Relaxed structures from a DFT study of interstitial Mn in GaAl7N8 (Cm)

They can include metastable forms and reference structures, such as a clean host or a free molecule. Learned potentials proposed many of the starting structures, and made any amorphous part.

A periodic cell (Al28Ga4MnN32, charge +3, atomic moments summing to 1.9 μB), relaxed in r2SCAN with forces of up to 0.19 eV/Å left:
65
Lattice="-5.0094 -6.2314 -5.3961 5.0094 -6.2314 5.3961 -5.0098 -6.2314 5.3975" pbc="T T T"
Al -5.12 -7.783 -2.782
Al -2.369 -9.544 -1.9
Al -2.407 -6.012 -1.918
N -4.359 -9.282 -1.802
N -4.389 -6.285 -1.773
Mn -3.336 -7.808 -0.876
Al -5.046 -12.472 0.021
Ga -5.152 -9.445 0.04
N -7.046 -9.329 -0.032
N -1.998 -9.288 -0.022
Al -0.019 -9.335 0.005
N -2.059 -6.296 -0.043
Ga -0.026 -6.235 0.003
N -1.941 -3.121 -0.008
Al -0.04 -3.11 -0.014
N -6.953 -12.447 0.057
N -4.364 -7.763 0.834
Al -7.585 -10.881 0.878
N -4.421 -10.942 0.921
Al -2.546 -10.92 0.913
N 0.543 -10.873 0.921
N 0.538 -7.815 0.944
Al -2.55 -4.656 0.905
N 0.549 -4.641 0.926
N 0.561 -1.585 0.902
Al -2.372 -7.796 1.141
N -6.892 -10.781 2.628
Al -5.046 -14.014 2.718
N -1.971 -14.02 2.687
Al -4.999 -10.866 2.689
N -1.929 -10.899 2.711
Al -0.036 -10.888 2.703
Al -5.027 -7.787 2.707
N -1.929 -4.666 2.705
Al -0.034 -4.681 2.706
N -7.024 -14.005 2.799
N -1.871 -7.791 2.847
Al 0.018 -7.79 2.76
N -4.389 -6.244 3.545
N -4.505 -15.588 3.595
Al -2.585 -15.572 3.566
Al -2.56 -12.463 3.577
N -4.468 -12.447 3.561
N 0.608 -9.365 3.582
N -4.427 -9.332 3.588
Al 2.496 -9.298 3.594
Al 2.469 -6.267 3.589
N 0.572 -6.211 3.618
Al -2.534 -9.361 3.657
Al -2.507 -6.21 3.657
N -1.97 -12.468 5.37
Al -0.106 -12.386 5.426
Ga -0.049 -9.34 5.412
N 3.015 -6.225 5.383
Ga 4.958 -6.234 5.37
N -1.998 -9.351 5.452
Al -2.565 -14.007 6.294
Al -2.565 -10.93 6.277
N 0.586 -10.929 6.315
Al -2.575 -7.779 6.304
N 0.548 -7.761 6.341
Al 2.447 -7.791 6.284
N -1.887 -11.018 8.033
N -1.912 -14.011 8.063
Al 0.008 -10.943 8.081

A periodic cell (Al28Ga4MnN32, charge +2, atomic moments summing to 0.9 μB), relaxed in r2SCAN with forces of up to 0.21 eV/Å left:
65
Lattice="-5.0094 -6.2314 -5.3961 5.0094 -6.2314 5.3961 -5.0098 -6.2314 5.3975" pbc="T T T"
Al -5.064 -7.808 -2.765
Al -2.368 -9.54 -1.896
Al -2.404 -6.063 -1.898
N -4.346 -9.335 -1.824
N -4.384 -6.273 -1.787
Al -2.481 -3.096 -1.796
Mn -3.291 -7.805 -0.893
N -6.996 -9.35 -0.02
Ga -5.079 -9.435 0.036
Al 0.002 -9.356 0.008
N -1.956 -9.322 -0.009
N -2.009 -6.285 -0.015
Ga -0.003 -6.253 0.005
N -1.903 -3.135 0
N -6.915 -12.467 0.05
N -4.388 -10.961 0.928
Al -7.538 -10.9 0.885
Al -2.509 -10.93 0.914
N 0.587 -10.888 0.925
N -4.357 -7.776 0.89
N 0.581 -7.836 0.941
Al -2.512 -4.675 0.912
N 0.591 -4.664 0.928
N 0.601 -1.605 0.905
Al -2.385 -7.805 1.123
N -6.864 -10.822 2.646
Al -5.016 -14.035 2.714
N -1.926 -14.042 2.692
Al -4.97 -10.895 2.697
N -1.899 -10.919 2.713
Al -0.004 -10.913 2.708
Al -4.998 -7.804 2.707
N -1.899 -4.686 2.712
Al -0.001 -4.693 2.711
N -6.968 -14.029 2.762
N -1.845 -7.81 2.832
Al 0.044 -7.807 2.751
N -4.458 -15.603 3.6
Al -2.54 -15.59 3.58
N -4.42 -12.473 3.564
Al -2.514 -12.485 3.587
N -4.399 -9.354 3.596
Al -2.505 -9.38 3.649
N 0.639 -9.377 3.578
N -4.361 -6.259 3.557
Al 2.502 -6.281 3.597
N 0.605 -6.234 3.616
Al -2.476 -6.231 3.653
N -1.924 -12.49 5.383
Al -0.048 -12.422 5.431
Al -5.01 -9.364 5.392
N -1.961 -9.374 5.441
Ga -0.01 -9.357 5.41
Ga -5.021 -6.25 5.384
Al 0.001 -6.254 5.416
N 3.051 -6.245 5.391
Al -2.524 -14.031 6.301
Al -2.524 -10.95 6.282
N 0.62 -10.942 6.32
Al -2.528 -7.802 6.307
N 0.59 -7.776 6.337
Al 2.488 -7.809 6.293
N -1.856 -11.025 8.045
N -1.886 -14.032 8.08
Al 0.039 -10.954 8.09

A periodic cell (Al28Ga4MnN32, charge +1), relaxed in r2SCAN with forces of up to 0.29 eV/Å left:
65
Lattice="-5.0094 -6.2314 -5.3961 5.0094 -6.2314 5.3961 -5.0098 -6.2314 5.3975" pbc="T T T"
Ga -5.003 -6.237 -5.383
Al -5.007 -7.8 -2.685
Al -7.435 -9.519 -1.89
N -4.391 -9.358 -1.835
Al -2.485 -9.347 -1.806
N -4.43 -6.235 -1.797
Al -2.512 -6.242 -1.811
Al -2.469 -3.135 -1.747
N -6.896 -12.466 0.008
Al -4.992 -12.464 0.011
N -1.946 -12.461 0.042
Al 0 -9.378 0.02
N -6.998 -9.328 -0.006
Ga -5.01 -9.343 0.002
N -1.892 -9.339 -0.012
Al -5.001 -6.25 0.006
N -1.948 -6.252 -0.017
Ga -0.013 -6.21 0.017
N -1.889 -3.136 0.044
Al -7.511 -10.919 0.912
N -4.394 -10.925 0.925
Al -2.496 -10.878 0.889
N 0.631 -10.886 0.924
N -4.396 -7.766 0.938
Al -2.491 -7.799 0.908
Al -2.503 -4.706 0.89
N 0.632 -4.648 0.927
N 0.611 -1.595 0.937
N 0.657 -7.836 0.969
N -6.902 -14.021 2.7
Al -5.016 -14.022 2.676
N -1.931 -14.031 2.742
N -6.904 -10.908 2.711
Al -5.004 -10.897 2.704
Al 0.055 -10.882 2.698
N -1.838 -10.816 2.66
Al -4.955 -7.792 2.741
N -1.885 -7.801 2.703
Al 0.014 -7.798 2.725
N -1.839 -4.767 2.658
Al 0.052 -4.706 2.7
N -4.345 -12.436 3.532
Al -2.397 -12.307 3.507
N -4.379 -15.613 3.581
N -4.394 -9.358 3.615
Al -2.497 -9.328 3.607
N 0.654 -9.345 3.576
Al -2.47 -6.266 3.608
N -4.359 -6.232 3.579
N 0.621 -6.245 3.612
Al 2.516 -6.227 3.646
Mn -3.295 -14.025 4.506
N -1.931 -12.499 5.396
Al -4.992 -9.355 5.416
N -1.946 -9.357 5.405
Ga 0.004 -9.354 5.402
N 0.608 -10.956 6.321
Al -2.5 -10.914 6.31
Al -2.499 -7.791 6.305
N 0.614 -7.765 6.314
Al 2.497 -7.802 6.313
Al -2.414 -14.03 6.506
N -1.893 -10.921 8.11
Al 0.007 -10.927 8.104
N -1.833 -14.023 8.219

A periodic cell (Al28Ga4MnN32, charge -2, atomic moments summing to 2.4 μB), relaxed in r2SCAN with forces of up to 0.25 eV/Å left:
65
Lattice="-5.0094 -6.2314 -5.3961 5.0094 -6.2314 5.3961 -5.0098 -6.2314 5.3975" pbc="T T T"
Al -4.997 -7.765 -2.688
Al -7.472 -9.358 -1.794
N -4.346 -9.337 -1.847
Al -2.472 -9.334 -1.804
N -4.375 -6.221 -1.766
Al -2.49 -6.215 -1.801
Al -2.5 -3.121 -1.821
N -6.819 -12.485 0.026
N -6.841 -9.282 -0.027
Ga -4.936 -9.325 -0.026
N -1.932 -9.309 0.018
Al -4.984 -6.216 0.01
N -1.952 -6.214 -0.001
N -1.901 -3.12 -0.01
Al -0.042 -9.223 0.058
Ga -0.256 -12.558 0.48
N -4.378 -10.909 0.924
Al -2.476 -10.914 0.903
Al -7.37 -10.841 0.928
N -4.374 -7.752 0.895
Al -2.506 -7.757 0.925
N 0.622 -7.691 0.903
Al -2.506 -4.66 0.903
N 0.628 -4.635 0.885
N 0.664 -1.758 0.987
N 0.9 -10.357 1.165
N -6.891 -14.003 2.717
Al -4.998 -13.998 2.714
N -1.895 -14.029 2.707
N -6.819 -10.91 2.745
Al -4.95 -10.891 2.702
N -1.91 -10.867 2.718
Al 0.023 -10.904 2.662
Al -4.992 -7.775 2.671
N -1.843 -7.794 2.689
Al 0.042 -7.789 2.687
N -1.824 -4.641 2.653
Al 0.049 -4.646 2.668
N -4.272 -6.246 3.277
N -4.391 -15.522 3.582
Al -2.458 -12.454 3.586
N -4.349 -12.444 3.55
N -4.401 -9.329 3.586
Al -2.501 -9.312 3.592
N 0.625 -9.317 3.61
Al -2.413 -6.216 3.579
N 0.592 -6.212 3.562
Al 2.497 -6.239 3.57
Mn -4.117 -17.363 4.693
Ga -5.016 -12.409 5.37
N -1.88 -12.446 5.391
Al -5.004 -9.358 5.379
N -1.952 -9.337 5.386
Ga -0.02 -9.325 5.39
N 2.806 -6.309 5.385
Al 0.095 -6.234 5.397
Al -2.499 -14.02 6.28
Al -2.511 -10.893 6.265
N 0.612 -10.897 6.282
Al -2.491 -7.774 6.3
N 0.583 -7.778 6.349
Al 2.447 -7.848 6.324
Al -0.055 -10.91 8.032
N -1.895 -14.022 8.078
N -1.939 -10.899 8.062

A periodic cell (Al28Ga4MnN32, charge +3, atomic moments summing to 1.9 μB), relaxed in r2SCAN with forces of up to 0.13 eV/Å left:
65
Lattice="-5.0094 -6.2314 -5.3961 5.0094 -6.2314 5.3961 -5.0098 -6.2314 5.3975" pbc="T T T"
Al -5.051 -7.78 -2.686
N -4.338 -9.387 -1.897
N -4.391 -6.261 -1.831
Al -2.51 -6.239 -1.811
Al -2.399 -9.348 -1.573
Al -4.917 -6.375 -0.065
Al -0.143 -3.111 -0.086
Ga -0.017 -12.464 0.008
N -6.878 -12.373 -0.037
Al -4.979 -12.433 0.007
Ga -5.016 -9.381 0.03
N -6.955 -9.347 -0.01
N -1.981 -6.237 0.015
Ga 0.004 -6.23 0.018
N -2.014 -3.12 -0.008
N -1.849 -9.358 0.134
Al 0.043 -9.347 0.066
Al -7.512 -10.881 0.913
N -4.374 -10.94 0.933
N 0.619 -10.907 0.942
N -4.356 -7.816 0.928
N 0.619 -7.797 0.947
Al -2.573 -4.682 0.896
N 0.669 -1.683 0.934
Al -2.489 -10.926 0.971
Al -2.476 -7.799 0.976
N 0.493 -4.562 0.982
N -6.965 -14.105 2.673
Al -5.018 -14.034 2.723
N -1.915 -14.04 2.687
N -6.911 -10.926 2.698
Al -5.018 -10.922 2.702
Al -0.012 -10.925 2.716
Al -5.023 -7.806 2.693
Al -0.015 -7.797 2.715
N -2.009 -4.673 2.695
N -1.907 -10.921 2.76
N -1.911 -7.803 2.765
Al -0.143 -4.751 2.769
N 0.602 -9.359 3.549
N -4.442 -15.569 3.639
Al -2.538 -15.565 3.606
N -4.415 -12.476 3.583
Al -2.512 -12.49 3.598
N -4.453 -9.361 3.595
Al -2.56 -9.368 3.611
Al 2.494 -9.355 3.561
N -4.414 -6.258 3.58
Al 2.466 -6.252 3.595
Al -2.526 -6.239 3.597
N 0.575 -6.243 3.608
N -1.817 -12.58 5.342
Ga 0.063 -9.268 5.358
N 3.054 -6.239 5.403
N -1.995 -9.336 5.464
Al -1.707 -11.036 6.234
Al -2.408 -7.614 6.219
Al -2.502 -14.031 6.308
N 0.41 -10.968 6.313
Al 2.473 -7.784 6.308
N 0.577 -7.738 6.341
Mn -3.307 -9.575 7.086
N -1.906 -14.013 8.094
N -1.93 -10.861 8.107
Al 0.052 -10.902 8.195

A periodic cell (Al28Ga4MnN32, charge +1), relaxed in r2SCAN with forces of up to 0.35 eV/Å left:
65
Lattice="-5.0094 -6.2314 -5.3961 5.0094 -6.2314 5.3961 -5.0098 -6.2314 5.3975" pbc="T T T"
Al -4.972 -7.796 -2.663
Al -2.415 -3.278 -1.9
Al -7.521 -9.362 -1.758
N -4.376 -9.357 -1.827
Al -2.487 -9.322 -1.798
Al -2.513 -6.261 -1.802
N -4.41 -6.23 -1.791
Al -5.026 -12.442 0.011
N -6.973 -9.362 0.033
N -1.906 -9.353 -0.001
Al -0.001 -9.354 0.001
Ga -5.02 -9.349 0.006
Al -5.009 -6.235 0.009
N -1.961 -6.232 -0.006
Ga -0.011 -6.232 -0.002
N -1.947 -3.091 -0.01
Al -0.009 -3.107 -0.005
Al -7.526 -10.942 0.882
N -4.397 -10.933 0.916
Al -2.519 -10.901 0.902
N 0.596 -10.895 0.914
N -4.413 -7.762 0.929
Al -2.514 -7.796 0.9
N 0.6 -7.822 0.907
Al -2.515 -4.676 0.903
N 0.595 -4.631 0.915
N 0.593 -1.592 0.929
N -6.911 -14.02 2.693
Al -5.012 -14.022 2.716
N -6.866 -11.001 2.652
Al -4.974 -10.94 2.69
N -1.913 -10.912 2.701
Al -0.013 -10.923 2.694
Al -5.023 -7.791 2.703
N -1.909 -7.797 2.692
Al -0.023 -7.797 2.664
N -1.911 -4.666 2.704
Al -0.01 -4.66 2.697
N -1.85 -14.029 2.81
N 0.647 -9.383 3.52
Al 2.566 -6.069 3.496
N -4.406 -15.575 3.604
N -4.371 -12.475 3.569
Al -2.485 -12.456 3.641
N -4.446 -9.356 3.59
Al -2.528 -9.346 3.576
N -4.411 -6.23 3.551
Al -2.503 -6.241 3.582
N 0.613 -6.206 3.57
Mn 1.697 -7.796 4.495
N -1.907 -12.453 5.432
Ga -0.029 -9.381 5.404
N -1.965 -9.334 5.37
N 3.003 -6.259 5.381
N -1.909 -6.248 5.376
Ga 4.991 -6.247 5.386
Al -2.527 -14.02 6.303
Al -2.517 -10.881 6.276
N 0.617 -10.942 6.314
Al -2.511 -7.788 6.294
N 0.638 -7.753 6.355
Al 2.578 -7.789 6.494
N -1.857 -10.821 8.046
N -1.948 -14.018 8.129
Al 0.035 -10.882 8.086

A periodic cell (Al28Ga4MnN32, charge -2, atomic moments summing to 2.8 μB), relaxed in r2SCAN with forces of up to 0.21 eV/Å left:
65
Lattice="-5.0094 -6.2314 -5.3961 5.0094 -6.2314 5.3961 -5.0098 -6.2314 5.3975" pbc="T T T"
Al -4.971 -7.791 -2.688
Al -2.264 -3.11 -1.867
N -4.364 -9.349 -1.844
Al -2.469 -9.343 -1.812
N -4.332 -6.292 -1.841
Al -2.472 -6.237 -1.819
Ga -9.989 -12.439 0.026
N -6.947 -12.428 0.026
Al -5.066 -12.364 0.041
N -1.895 -12.432 -0.014
N -6.983 -9.349 0.022
Ga -5.031 -9.297 -0.016
N -1.899 -9.331 -0.015
Al 0.006 -9.347 0.025
N -1.954 -6.214 -0.015
N -1.785 -3.132 0.022
N 0.577 -7.768 0.847
N -4.389 -10.854 0.877
Al -2.501 -10.894 0.869
N 0.587 -10.874 0.947
Al -2.524 -7.772 0.861
N -4.393 -7.734 0.869
Al -2.482 -4.651 0.921
N 0.606 -1.56 0.943
Al -7.556 -10.885 0.954
N 0.564 -4.681 0.963
N -1.965 -10.91 2.643
Al -0.051 -7.759 2.6
N -6.864 -14.027 2.7
Al -4.969 -14.002 2.707
N -6.808 -10.952 2.684
Al -4.934 -10.909 2.667
N -1.942 -7.783 2.664
Al -4.934 -7.735 2.663
N -1.878 -4.657 2.74
Al -0.001 -4.663 2.723
N -1.849 -14.028 2.752
Al -0.007 -10.859 2.848
N 0.957 -9.249 3.093
N -4.406 -15.567 3.621
Al -2.511 -15.572 3.616
Al -2.482 -12.453 3.607
N -4.366 -12.438 3.577
Al -2.515 -9.36 3.593
N -4.43 -9.327 3.552
N -4.349 -6.227 3.605
Al -2.48 -6.222 3.609
N 0.617 -6.202 3.59
Al 2.536 -6.24 3.602
Mn 0.854 -8.232 4.738
Ga -0.391 -9.993 5.159
Al -0.014 -12.401 5.341
N -1.957 -12.513 5.423
Ga -5.037 -12.435 5.364
Al -4.876 -9.349 5.407
N -2.294 -9.379 5.467
Al -2.538 -14.038 6.341
Al -2.581 -10.977 6.348
Al -2.5 -7.774 6.321
Al 2.631 -7.757 6.341
N 0.698 -11.069 6.477
N 0.75 -7.486 6.46
N -1.781 -13.952 8.071
N -1.883 -10.909 8.113
Al 0.023 -10.911 8.143

A periodic cell (Al28Ga4MnN32, charge -2, atomic moments summing to 1.2 μB), relaxed in r2SCAN with forces of up to 0.22 eV/Å left:
65
Lattice="-5.0094 -6.2314 -5.3961 5.0094 -6.2314 5.3961 -5.0098 -6.2314 5.3975" pbc="T T T"
Al -4.971 -7.796 -2.693
Al -2.469 -9.35 -1.804
N -4.362 -9.348 -1.843
N -4.366 -6.266 -1.828
Al -2.486 -6.229 -1.816
Al -2.377 -3.089 -1.834
Ga -9.981 -12.466 0.015
N -6.955 -12.429 0.033
N -1.88 -12.423 0.002
Al 0.014 -9.351 0.021
N -6.98 -9.344 0.007
Ga -5.028 -9.316 -0.019
N -1.892 -9.337 -0.005
N -1.961 -6.221 -0.013
Ga -0.025 -6.192 -0.021
N -1.819 -3.152 0.035
Al -5.072 -12.383 0.067
N 0.594 -7.766 0.834
Al -7.542 -10.88 0.949
N -4.384 -10.857 0.899
Al -2.494 -10.896 0.89
N 0.605 -10.894 0.912
N -4.391 -7.756 0.874
Al -2.522 -7.782 0.863
Al -2.493 -4.666 0.926
N 0.631 -1.586 0.937
N 0.581 -4.659 0.957
N -4.267 -13.708 1.104
Al -0.063 -7.773 2.582
N -6.877 -14.025 2.712
Al -4.972 -13.993 2.72
N -1.844 -14.029 2.737
N -6.837 -10.929 2.702
Al -4.961 -10.905 2.682
N -1.925 -10.903 2.68
Al 0.008 -10.884 2.746
Al -4.947 -7.763 2.666
N -1.952 -7.784 2.661
N -1.883 -4.664 2.734
Al 0.004 -4.669 2.722
N 0.845 -9.298 3.085
N -4.409 -15.575 3.618
Al -2.511 -15.571 3.601
Al -2.484 -12.461 3.597
N -4.368 -12.427 3.594
Al -2.516 -9.351 3.596
N -4.417 -9.335 3.574
Al 2.54 -6.254 3.611
N -4.351 -6.248 3.593
Al -2.476 -6.228 3.613
N 0.615 -6.196 3.571
Mn 0.882 -8.044 4.644
Ga -0.241 -9.837 5.26
N -1.927 -12.489 5.405
Al -0.008 -12.441 5.364
Al -4.932 -9.354 5.407
N -2.182 -9.403 5.445
Al -2.522 -14.024 6.319
Al -2.56 -10.969 6.343
Al -2.475 -7.793 6.313
Al 2.577 -7.766 6.319
N 0.673 -11.104 6.469
N -1.796 -13.973 8.053
N -1.882 -10.915 8.115
Al 0.017 -10.925 8.154

A periodic cell (Al28Ga4MnN32, charge -2, atomic moments summing to 3.9 μB), relaxed in r2SCAN with forces of up to 0.24 eV/Å left:
65
Lattice="-5.0094 -6.2314 -5.3961 5.0094 -6.2314 5.3961 -5.0098 -6.2314 5.3975" pbc="T T T"
Al -4.971 -7.764 -2.658
Al -7.511 -9.344 -1.79
N -4.355 -9.338 -1.843
Al -2.465 -9.346 -1.816
N -4.379 -6.214 -1.8
Al -2.491 -6.22 -1.812
Al -2.273 -3.123 -1.849
Ga -9.986 -12.426 -0.002
N -6.941 -12.44 0.015
Al -5.052 -12.382 0.028
N -1.881 -12.422 -0.022
N -6.969 -9.351 0.011
Ga -5.021 -9.312 -0.019
N -1.891 -9.332 -0.014
N -1.923 -6.238 -0.035
N -1.736 -3.127 0.015
Al -7.544 -10.89 0.923
N -4.384 -10.866 0.875
Al -2.493 -10.898 0.873
N 0.602 -10.862 0.923
N -4.397 -7.751 0.862
Al -2.524 -7.768 0.854
N 0.602 -7.793 0.854
Al -2.402 -4.666 0.909
N 0.554 -4.729 0.973
N 0.567 -1.506 0.976
N -4.151 -13.653 1.068
Al -4.984 -14.047 2.644
Al -0.046 -7.768 2.599
Al -4.966 -7.739 2.647
N -6.901 -14.007 2.697
N -6.842 -10.953 2.665
Al -4.968 -10.925 2.652
N -1.91 -10.894 2.671
N -1.935 -7.778 2.654
N -1.854 -4.657 2.747
Al 0.016 -4.666 2.727
N -1.835 -14.024 2.772
Al 0.013 -10.857 2.76
N 0.878 -9.294 3.18
N -4.477 -9.334 3.483
Al -2.564 -9.344 3.543
N -4.393 -15.576 3.61
N -4.37 -12.454 3.552
Al -2.488 -12.455 3.597
N -4.361 -6.232 3.586
Al -2.49 -6.217 3.592
N 0.616 -6.225 3.593
Al 2.529 -6.244 3.603
Mn 0.839 -8.266 4.765
Ga -5.016 -12.464 5.345
Al -4.996 -15.575 5.396
N -1.931 -12.496 5.405
Al 0.002 -12.415 5.384
N -2.587 -9.359 5.378
Al -4.746 -9.347 5.399
Ga -0.463 -9.803 5.655
Al -2.52 -14.031 6.312
Al -2.584 -10.969 6.332
Al -2.537 -7.772 6.312
Al 2.71 -7.756 6.345
N 0.807 -11.183 6.478
N -1.822 -13.967 8.058
N -1.907 -10.924 8.119
Al 0.017 -10.898 8.097

A periodic cell (Al56Ga8MnN64, charge -2, atomic moments summing to 2.9 μB), relaxed in r2SCAN:
129
Lattice="-10.0192 -6.2314 0.0014 10.0192 -6.2314 -0.0014 -0.0004 -6.2314 10.7936" pbc="T T T"
Al -0.005 -9.35 0.017
Al 0.026 -3.11 0.007
N 3.062 -3.121 0.001
Al -2.531 -10.92 0.885
N 0.624 -10.873 0.932
Al 2.507 -10.918 0.871
Al -7.506 -7.786 0.903
N -4.426 -7.751 0.884
Al -2.546 -7.775 0.867
N 0.618 -7.816 0.916
Al 2.503 -7.788 0.88
N 5.654 -7.758 0.877
Al 7.544 -7.792 0.875
N -4.352 -4.711 0.872
Al -2.467 -4.676 0.876
Al 2.511 -4.68 0.901
N 5.603 -4.716 0.887
N 0.614 -4.646 0.923
N 0.617 -1.583 0.923
N -1.971 -11.008 2.625
N 3.242 -10.983 2.59
N 3.205 -7.777 2.622
N -2.004 -7.678 2.61
Al -4.92 -4.719 2.647
Al -4.98 -10.893 2.686
Al -0.059 -10.91 2.708
N -6.901 -7.774 2.689
Al -4.982 -7.804 2.689
Al 5.075 -7.768 2.651
N 8.123 -7.817 2.682
Al -0.111 -7.738 2.656
N -1.894 -4.656 2.689
Al 0.015 -4.662 2.694
N 3.121 -4.698 2.684
Al 0.012 -1.565 2.691
Al 2.864 -9.417 3.497
N -4.397 -9.349 3.53
N -0.219 -9.31 3.537
N 5.648 -6.242 3.543
N 0.649 -3.115 3.545
Al -2.492 -12.482 3.58
N 0.582 -12.479 3.571
Al 2.489 -12.429 3.568
N 5.601 -9.356 3.572
Al 7.52 -9.351 3.577
Al -7.454 -9.349 3.587
Al -2.255 -9.348 3.554
Al 2.508 -6.271 3.564
N -4.37 -6.232 3.562
Al -2.496 -6.217 3.595
N 0.598 -6.219 3.563
Mn 1.114 -9.086 4.787
N 3.103 -6.197 5.345
N -1.911 -12.479 5.391
Al 0.017 -12.472 5.377
N 3.069 -12.455 5.358
Ga 4.996 -12.446 5.376
N -2.382 -9.397 5.412
N 8.067 -9.359 5.377
N -6.861 -9.336 5.38
Al -4.871 -9.349 5.356
N 3.202 -9.292 5.441
Al 5.073 -9.339 5.41
N -1.884 -6.253 5.397
Al 0.047 -6.224 5.385
Ga 5.013 -6.246 5.361
Ga 0.011 -3.114 5.376
Ga -0.58 -9.422 6.22
Al -2.476 -14.029 6.297
N 0.621 -14.008 6.302
Al 2.531 -14.022 6.269
N 0.679 -11.073 6.338
Al -2.641 -10.988 6.33
Al -7.483 -10.883 6.27
N -4.493 -10.93 6.347
Al 2.512 -10.903 6.257
N 5.653 -10.871 6.312
Al 7.543 -10.925 6.295
N -4.462 -7.773 6.334
Al -2.586 -7.772 6.334
N 5.657 -7.817 6.321
Al 2.631 -7.699 6.346
N 0.818 -7.562 6.348
N 0.627 -4.673 6.299
Al -0.04 -7.886 8.019
Al -4.974 -14.029 8.107
N -1.89 -14.029 8.09
Al 0.015 -14.012 8.085
N 3.084 -14.019 8.088
Al 4.985 -14.009 8.097
N -1.976 -10.958 8.12
N -6.944 -10.911 8.096
Al -5.049 -10.922 8.11
N 3.125 -10.892 8.074
Al 5.01 -10.897 8.083
N 8.131 -10.907 8.086
Al -0.025 -10.848 8.093
N 3.171 -7.791 8.13
N -1.994 -7.734 8.143
Al 0.018 -4.699 8.083
N 0.608 -12.449 8.949
N -4.417 -9.351 8.938
N 5.659 -9.356 8.948
N 0.596 -6.269 8.943
Al -2.468 -15.588 8.984
N 0.578 -15.584 8.998
Al 2.478 -15.578 8.973
Al -7.537 -12.483 8.978
N -4.425 -12.474 8.997
Al -2.528 -12.488 8.996
Al 2.5 -12.442 8.963
N 5.574 -12.445 8.99
Al 7.479 -12.436 8.999
Al -2.511 -9.347 8.972
Al 2.515 -9.347 8.99
N 0.652 -9.35 9.068
N -1.915 -15.58 10.792
N 3.053 -15.581 10.769
N -6.928 -12.467 10.769
Al -5.027 -12.465 10.775
N -1.946 -12.468 10.769
Ga 0.004 -12.463 10.773
N 3.091 -12.464 10.77
Al 4.993 -12.461 10.775
N 8.065 -12.458 10.776
Ga 5 -9.353 10.778
Ga -5.011 -9.35 10.774
N -1.886 -9.35 10.775
Ga -0.001 -6.23 10.773

A periodic cell (Al56Ga8MnN64, charge -2, atomic moments summing to 2.8 μB), relaxed in r2SCAN:
129
Lattice="-10.0192 -6.2314 0.0014 10.0192 -6.2314 -0.0014 -0.0004 -6.2314 10.7936" pbc="T T T"
Ga -0.002 -12.45 0.015
Al 0.009 -9.36 0.016
N 3.045 -9.351 0.008
Ga 5 -9.35 0.001
N -6.914 -6.227 0.005
Al -5.014 -6.231 0.001
N 0.596 -7.772 0.844
Al -2.511 -10.916 0.871
N 0.591 -10.896 0.933
Al 2.475 -10.908 0.933
Al -7.505 -7.79 0.901
N -4.403 -7.762 0.9
Al -2.517 -7.805 0.88
Al 2.49 -7.791 0.925
N 5.662 -7.763 0.892
Al 7.546 -7.796 0.886
N -4.367 -4.709 0.902
Al -2.483 -4.674 0.89
Al 2.518 -4.686 0.899
N 5.611 -4.715 0.891
N 0.622 -4.631 0.902
N 0.624 -1.603 0.897
N -1.951 -10.92 2.629
Al -0.041 -7.772 2.604
N 3.217 -10.968 2.672
N -6.875 -7.806 2.68
Al -4.989 -7.802 2.688
N -1.931 -7.809 2.662
Al 5.094 -7.767 2.676
N 8.145 -7.802 2.684
N 3.244 -7.73 2.658
Al -4.94 -4.705 2.684
N -1.881 -4.68 2.687
Al 0.026 -4.662 2.68
N 3.131 -4.681 2.686
Al 5.03 -4.682 2.682
Al 0.036 -1.575 2.674
Al -0.005 -10.869 2.839
N 0.955 -9.266 3.083
N 0.669 -12.545 3.545
Al 2.728 -9.355 3.497
N 0.647 -3.124 3.543
Al -2.457 -12.453 3.589
Al 2.534 -12.485 3.574
Al -7.466 -9.354 3.594
N -4.432 -9.356 3.569
Al -2.515 -9.383 3.595
N 5.637 -9.354 3.58
Al 7.538 -9.352 3.579
N -4.35 -6.253 3.556
Al -2.465 -6.253 3.59
N 0.622 -6.193 3.569
Al 2.535 -6.243 3.59
N 5.676 -6.224 3.552
Mn 0.854 -8.26 4.733
Ga -0.413 -10.015 5.139
Al -0.006 -12.417 5.335
Ga 0.012 -15.544 5.378
N -1.958 -12.519 5.414
N 3.075 -12.459 5.379
Al -4.935 -9.351 5.403
N 3.188 -9.371 5.394
Al 5.06 -9.366 5.396
N 8.07 -9.362 5.381
N -6.883 -9.336 5.396
Ga 5.031 -6.251 5.377
Ga -5.008 -6.226 5.388
N -1.924 -6.216 5.4
N 3.111 -6.204 5.384
Al -0.035 -6.143 5.418
N -2.296 -9.393 5.466
Al -2.503 -14.051 6.305
N 0.61 -13.977 6.295
Al 2.506 -14.012 6.285
Al -2.604 -10.977 6.341
Al -7.492 -10.89 6.295
Al 2.51 -10.897 6.301
N 5.649 -10.88 6.324
Al 7.523 -10.908 6.302
N -4.423 -7.789 6.337
Al -2.514 -7.787 6.308
Al 2.603 -7.759 6.332
N 5.628 -7.842 6.329
N 0.624 -4.64 6.314
N -4.471 -10.919 6.359
N 0.731 -7.508 6.449
N 0.685 -11.073 6.458
Al -4.985 -14.034 8.11
N -1.896 -14.025 8.096
Al 0.013 -14.006 8.077
N 3.095 -14.025 8.097
Al 4.993 -14.02 8.094
Al -9.995 -10.906 8.099
N -6.934 -10.902 8.114
Al -5.044 -10.917 8.119
N -1.913 -10.926 8.108
Al -0.001 -10.913 8.115
N 3.143 -10.901 8.105
Al 5.026 -10.908 8.094
N 8.136 -10.917 8.089
N -1.893 -7.793 8.094
Al 0.014 -7.775 8.093
N 3.153 -7.796 8.132
Al -2.466 -15.589 8.987
N 0.582 -15.572 8.993
Al 2.478 -15.574 8.999
Al -7.516 -12.468 9.004
N -4.417 -12.469 9.001
Al -2.516 -12.474 8.992
N 0.621 -12.464 8.965
Al 2.51 -12.456 8.985
N 5.609 -12.47 8.986
Al 7.515 -12.475 8.976
N -4.399 -9.351 8.953
Al -2.496 -9.353 8.978
Al 2.499 -9.355 8.98
N 5.66 -9.358 8.952
N 0.597 -9.343 8.989
N 0.618 -6.223 8.986
N -1.905 -15.585 10.78
N -1.966 -12.467 10.784
N 3.107 -12.473 10.783
Al 5.01 -12.475 10.779
N 8.061 -12.475 10.766
Ga -0.013 -12.443 10.763
N -1.891 -9.355 10.778
N 3.052 -9.353 10.782
Ga 5 -9.356 10.776
Al 0.016 -9.343 10.775
